Computed values

The complex formed by a carbon-on-oxygen substitution and a carbon-on-oxygen substitution (C_O–C_O) in low quartz (O2Si) was studied in HSE06 hybrid DFT, where its metastable transition level ε(+/0) measured from the VBM equals 2.00 eV and its metastable transition level ε(+/0) measured down from the CBM equals 5.79 eV. Sn vacancy in rutile SnO2 (space group P42/mnm) was studied in HSE06 hybrid DFT (remark: the host may rearrange around v_Sn(-1); v_Sn can rearrange into a lower defect), where its metastable transition level ε(−/2−) measured from the VBM equals 2.32 eV and its metastable transition level ε(−/2−) measured down from the CBM equals 0.52 eV. The complex formed by a carbon-on-oxygen substitution and a missing oxygen atom (C_O–v_O) in bixbyite In2O3 was studied in HSE06 hybrid DFT (remark: C_O–v_O(+8) may not be converged; the host may rearrange around C_O–v_O(+8)), where its metastable transition level ε(8+/7+) measured from the VBM equals 0.80 eV and its metastable transition level ε(8+/7+) measured down from the CBM equals 1.80 eV. Within r2SCAN meta-GGA, Al on Zn's site next to Cl on Te's site in ZnTe (space group F-43m) (remark: Al_Zn–Cl_Te(-2) can rearrange into a lower defect; the host may rearrange around Al_Zn–Cl_Te(-2); Al_Zn–Cl_Te can rearrange into a lower defect) is found to have a metastable transition level ε(−/2−) measured from the VBM of 1.58 eV.